Simulation summary

| crystal | symmetry | case | method | remark | result | experiment |
|---|---|---|---|---|---|---|
| ordered PtPdGe0.5Si1.5 | Pm | - | GGA-PBEsol | - | density of states within about 0.2 eV of the Fermi energy 0.268 states/eV per atom | - |
| Hf2Ga6C | Fm-3m | - | GGA-PBE | - | density of states within about 0.2 eV of the Fermi energy 0.603 states/eV per atom | - |
| RuNbO4 | Cmmm | +2.4% uniaxial strain along [010], other dimensions held | GGA-PBEsol | - | density of states within about 0.2 eV of the Fermi energy 0.709 states/eV per atom; energy relative to the unstrained structure 8.475 meV/atom; uniaxial stress σ (positive in tension) 10.14 GPa | - |
| TiN | Fm-3m | on the lattice of InN | r²SCAN | - | density of states within about 0.2 eV of the Fermi energy 0.635 states/eV per atom; average Fermi velocity 5.140 10⁵ m/s | - |
| Cs3Rb | Fm-3m | +1% biaxial strain in the (111) plane | GGA-PBE | - | density of states within about 0.2 eV of the Fermi energy 1.088 states/eV per atom; average Fermi velocity 4.532 10⁵ m/s | - |
| L12 FePd3 | - | - | revPBE | - | density of states within about 0.2 eV of the Fermi energy 0.791 states/eV per atom; average Fermi velocity 3.157 10⁵ m/s; spin polarization ratio near the Fermi energy -46.21 %; largest local magnetic moment (spin contribution) 3.399 μ_B | ordered moment = 3.1 μB (Cu3Au type, for Fe, atomically ordered, neutron diffraction) |
| ordered Na0.5Li0.5MnS2 | Pmm2 | +1% biaxial strain in the (001) plane, other dimensions held | vdW-DF2 | not the ground state | density of states within about 0.2 eV of the Fermi energy 0.410 states/eV per atom; spin polarization ratio near the Fermi energy 86.52 %; largest local magnetic moment (spin contribution) 3.862 μ_B | - |
| Sc2AlRuO6 | R3 | - | rSCAN | - | density of states within about 0.2 eV of the Fermi energy 0.514 states/eV per atom; spin polarization ratio near the Fermi energy -99.96 %; largest local magnetic moment (spin contribution) 0.774 μ_B | - |